formula; symmetry; system; theory; ΔEf [eV]
Y2PdAg; P4/mmm; neutral C interstitial, 32-atom cell, from the pure elements; r2SCAN meta-GGA; 0.09